Computed values

formula  space group  functional  remark  heat of formation [eV/atom]
NiRhAl2  P3m1  r2SCAN  -  -0.28
LaScAuSi2  I-4m2  LDA  doubtful: it includes the strain energy of another functional's geometry  -0.82